Computed values

We ran PBEsol on BaSrSnZrO₆ (space group #216) and found that its formation energy is -2.87 eV/atom. When IrPd2NiSi4 (space group Pm) is calculated with r²SCAN (remark: doubtful: it includes the strain energy of another functional's geometry), the formation energy is -0.55 eV/atom. When Ni₂Cu₃Al₃ (space group #12) is calculated with PET-OMat-S (machine-learned potential), the formation energy is -0.29 eV/atom. When TiMoSi₄ (space group #22) is calculated with rev-vdW-DF2 (remark: doubtful: it includes the strain energy of another functional's geometry), the formation energy is -0.46 eV/atom. When Hf₂TaNbC₄ (space group #74) (ordered, space group Imma, 62% unlike pairs) is calculated with SCAN (remark: doubtful: it includes the strain energy of another functional's geometry), the formation energy is -0.90 eV/atom. We ran PBE on Nd₃CoGaSe₇ (space group #173) and found that its formation energy is -1.58 eV/atom. When MoB2 (space group P63/mmc) is calculated with PBE, the formation energy is -0.45 eV/atom. As measured, MoB2 (hexagonal, P6/mmm) has a formation enthalpy of -96.3 kJ/mol (298 K). We ran r²SCAN on Hg4S3Se (space group P3m1) and found that its formation energy is -0.23 eV/atom. We ran optB88-vdW on Cd₂AsBr (space group #160) and found that its formation energy is -0.43 eV/atom. When AlVN₂H (space group #187) is calculated with PET-OMat-S (machine-learned potential), the formation energy is -0.43 eV/atom. When AlBiO₃ (space group #148) is calculated with optB88-vdW (remark: doubtful: it includes the strain energy of another functional's geometry), the formation energy is -2.31 eV/atom. We ran LDA on Zr3W3Sb2 (space group R32) (remark: doubtful: it includes the strain energy of another functional's geometry) and found that its formation energy is -0.07 eV/atom. We ran LDA on GaInB2As4 (space group P4/mmm) (remark: doubtful: it includes the strain energy of another functional's geometry) and found that its formation energy is 0.76 eV/atom. When V₂Mn₃Ga₃ (space group #193) is calculated with PBE, the formation energy is -0.02 eV/atom. When InGaAsSb (space group #46) is calculated with PET-OMAD-S (machine-learned potential), the formation energy is -0.14 eV/atom. We ran PET-MAD-S 1.6 (machine-learned potential) on HfCuGe (space group I4/mmm) and found that its formation energy is -0.56 eV/atom.